DFT results

When Al on B's site next to C on B's site in h-BN (P63/mmc) (at the measured lattice, charge 0, spin 1/2, about C1 symmetry, nucleus: B with 3 N at 1.41 to 1.49 Å, 2.58 Å from the atom with the most spin) is calculated with DD-PBE0 on HSE06 geometries, the a$_{iso}$(¹¹B) is 3.11 MHz, the ¹¹B anisotropic hyperfine constant b (A∥ = a + 2b) is 2.43 MHz, the boron-11 quadrupole coupling constant (QCC) is 3.41 MHz and the spin-up minus spin-down electron count in the atom's Voronoi cell is 0.041 electrons.